Calculated properties

hcp Re (space group P63/mmc), +3% equibiaxial strain in (11-20); DFT (LDA); density of electronic states g(E) within roughly 0.2 eV on either side of the Fermi level 0.813 states/eV per atom; strain-induced change in total energy 55.12 meV atom⁻¹; average in-plane stress (σ_xx + σ_yy)/2 (tensile > 0) 20.30 GPa
Ag2MnNiF7 (space group Imma); DFT (r2SCAN); maximum local spin moment 3.830 μB
AlGa2P3 (space group P3m1), fixed Ga2AlAs3 cell; PET-OMAD-S+D3(BJ) (machine-learned potential); stiffness matrix element C44 37.47 GPa
HfVN2 (space group P4/mmm); hybrid DFT (HSE06) (remark: doubtful); net magnetization 0.5 μ_B/atom
HfNI, sheet, -1% biaxial strain in its plane; PET-OMat-S+D3(BJ) (machine-learned potential) (remark: without LO-TO splitting); highest optical phonon frequency at Γ 631 1/cm
HgCd5Te6 (space group P3m1); PET-OMat-S (machine-learned potential); Hill shear modulus 12.74 GPa; Young's modulus (Voigt–Reuss–Hill average) 33.95 GPa; stiffness matrix element C11 54.91 GPa; stiffness matrix element C12 25.29 GPa; stiffness matrix element C13 21.57 GPa; stiffness matrix element C33 57.89 GPa
Nb2TaN3 (space group Amm2), uniaxial strain ε = -2% along [100]; MACE-MPA-0 (machine-learned potential); strain-induced change in total energy 5.960 meV atom⁻¹; σ (uniaxial, tension positive) -8.764 GPa
SnSi2 (space group P3m1), on the lattice of GeSi2; rev-vdW-DF2; calculated bandgap energy 0.0 eV
AuKSeO6 (space group P312), 12 GPa; HSE06@PBE; calculated bandgap energy 3.2 eV
PbSi3C3Sn (space group P3m1), +3% shear strain between [1-100] and [0001]; rVV10; ⟨d_NN⟩ 2.081 Å; shortest C nearest-neighbour distance 1.914 Å; distance from carbon to the furthest atom in its first coordination sphere 1.934 Å
Al4C2Si (space group R3m); PET-MAD-S 1.6 (machine-learned potential) (remark: doubtful: it relaxed to a cell whose proportions differ from the given one's by over 8%); Hill shear modulus 35.92 GPa; Young's modulus (Voigt–Reuss–Hill average) 96.65 GPa; stiffness matrix element C11 172.6 GPa; stiffness matrix element C12 65.75 GPa; stiffness matrix element C13 58.71 GPa; stiffness matrix element C33 231.4 GPa
AlIn5P6 (space group P-4m2), uniaxial strain ε = -2.4% along [001]; DFT-PBE; electron band mass 0.07 mₑ